Simulation summary

Calculations on Ti4CN (space group P2/m, No. 10) with DFT (r2SCAN) yield an ε_2 at 0.5 eV excluding the intraband (Drude) term of 24, an ε_2 at 0.75 eV excluding the intraband (Drude) term of 21, an ε_2 at 1 eV excluding the intraband (Drude) term of 26, an ε_2 at 1.25 eV excluding the intraband (Drude) term of 20, an ε_2 at 1.5 eV excluding the intraband (Drude) term of 20 and an ε_2 at 2 eV excluding the intraband (Drude) term of 17.
With DFT (r2SCAN), we obtain for Ir2Rh3Cr4 (space group C2/m, No. 12) an average volume per atom of 13.6 Å^3/atom.
Calculations on the 121Sb Mössbauer spectrum of Ti3Mo3Sb2 (space group R32) with DFT (r2SCAN) yield a Sb Mössbauer shift δ (w.r.t. InSb) of 3.40 mm/s, a quadrupole coupling eQV_zz at the Sb site of -0.64 mm/s, an EFG V_zz (Sb) of 1.45 ×10²¹ V/m² and a Sb quadrupolar asymmetry parameter η_Q of 0.00.
Calculations on CoNa6Br6Cl2 (space group R-3m, No. 166) with r²SCAN+U+rVV10 yield an E_f of -1.64 eV atom⁻¹.
With r²SCAN+rVV10, we obtain for Hg3SeS (space group P21/m, No. 11) a shortest Hg–S distance of 2.46 Å, a shortest Hg–Se distance of 2.56 Å and a d_NN(Hg–Hg) of 3.01 Å.
With DFT (r2SCAN), we obtain for LaRuPdSi2 (space group I-4m2) a plasma frequency ω_p of 3.87 eV, a root-mean-square Fermi velocity of 4.47 ×10⁵ m/s, a ρ_0 × λ of 16.4 ×10⁻¹⁶ Ω m², a lowest Drude plasma frequency of 3.33 eV, a plasma frequency along the direction where it is highest of 4.76 eV and a resistivity × MFP along the best axis of 11.7 ×10⁻¹⁶ Ω m².
With DFT (r2SCAN), we obtain for InIrTb4 (space group F-43m, No. 216) a N(E_F) including spin-orbit coupling of 0.57 per eV per atom.
Calculations on HfNiPd (space group Amm2) with DFT (r2SCAN) yield a product of resistivity and electron mean free path along the least favourable axis of 57.6 ×10⁻¹⁶ Ω m².
Calculations on SnMnAgS4 (space group Imma, No. 74) with DFT (r2SCAN) yield a C44 of 35.2 GPa, a C55 of 31.1 GPa and a C66 of 13.5 GPa.
Calculations on the 121Sb Mössbauer effect in Co3Sb5As (space group P2/m, No. 10) with DFT (r2SCAN) yield a mean isomer shift δ with respect to InSb of -0.39 mm/s.
Calculations on PtPd3Ba3 (space group C2/m, No. 12) with DFT (r2SCAN) yield a N(E_F) including spin-orbit coupling of 0.41 per eV per atom.
With r²SCAN+rVV10, we obtain for Tl2CaCdCl6 (space group P4mm) a m_e* (DOS) of 0.53 m0, a conduction band effective density of states N_c at 300 K of 9.6e+18 cm^-3, a ΔE to next CB of 1.45 eV, a hole effective mass m_p* of 3.1 m0, a hole DOS mass m_dh of 9.4 m0 and a valence-band effective DOS at 300 K of 7.2e+20 cm^-3.
With r²SCAN+rVV10, we obtain for lanthanum diselenide (space group P4/nmm, No. 129) a bare intraband plasma frequency ħω_p of 4.97 eV, a minimum Drude plasma frequency over polarization directions of 0.17 eV, a first (lowest) plasmon energy of 2.12 eV, a width of the transparent window on the high-energy side of the plasmon of 0.00 eV, an opaque-surface solar absorptance α_sol of 51 % and a T_lum (film thickness 10 nm) of 81 %.
With DFT (r2SCAN), we obtain for Ga14ZnMg (space group Cmmm, No. 65) an average Bader volume of Mg of 6.3 Å³, an average Bader volume of Zn of 15.6 Å³ and an average Bader volume of Ga of 18.6 Å³.
Calculations on AgSrSb (space group P63/mmc, No. 194) with r²SCAN+rVV10 yield a N(E_F) including spin-orbit coupling of 0.004 per eV per atom.
With hybrid DFT (HSE06), we obtain for Ca2SnO4 (space group P42/ncm) a theoretical E_gap of 4.77 eV. In experiments on Ca2SnO4 (Pbam), the band gap is 5.05 eV.
With DFT (r2SCAN), we obtain for BiLaSrBaO6 (space group Pc, No. 7) an effective hole mass parallel to b of 4.9 m0, a hole eff. mass (14° from [10−1]) of 6.1 m0 and a hole eff. mass (21° from [101]) of 11 m0.
With r²SCAN+rVV10, we obtain for γ-In2S3 (space group P-3m1) an effective mass of electrons of 0.32 m0.
With DFT (r2SCAN), we obtain for BiZnMg6 (space group Amm2, No. 38) an average volume per atom of 22.3 Å^3/atom.
Calculations on Sn2MgSc (space group I4/mmm, No. 139) with DFT (r2SCAN) yield a C11 of 82.7 GPa, a C12 of 53.6 GPa, a C13 of 45.7 GPa, a C33 of 120 GPa, a C44 of 27.2 GPa and a C66 of 49.3 GPa.
Calculations on CaNiRhP2 (space group I4/mmm) with DFT (r2SCAN) yield an EFG V_zz (Ca) of -0.63 ×10²¹ V/m², a Ca quadrupolar asymmetry parameter η_Q of 0.00, a magnitude of e²qQ/h at the Ca site of 0.618 MHz, a highest-frequency Ca NQR line of 0.133 MHz, an EFG V_zz (Ni) of -1.76 ×10²¹ V/m² and a Ni quadrupolar asymmetry parameter η_Q of 0.00.
Calculations on Mg2SrO3 (space group Immm, No. 71) with GW (G₀W₀@r²SCAN) yield a theoretical smallest direct gap of 6.06 eV, a renormalisation factor Z at the valence-band maximum of 0.78, a CBM quasiparticle weight Z of 0.85, a theoretical band gap with SOC of 6.06 eV and a theoretical spin-orbit-corrected direct band-gap energy of 6.06 eV.
With DFT (r2SCAN), we obtain for Bi2Cu2O2TeSe (space group P4mm) an EFG V_zz (Cu) of 1.63 ×10²¹ V/m², a Cu quadrupolar asymmetry parameter η_Q of 0.05, a magnitude of e²qQ/h at the Cu site of 8.67 MHz, a highest-frequency Cu NQR line of 4.34 MHz, an EFG V_zz (O) of 1.13 ×10²¹ V/m² and an O quadrupolar asymmetry parameter η_Q of 0.38.
With DFT (r2SCAN), we obtain for AlRu2LaC (space group Cmcm, No. 63) a C_abs/V of a small sphere in water (400–700 nm) of 16 μm²/μm³ and a C_abs/V of a small sphere in water (700–1350 nm) of 5.8 μm²/μm³.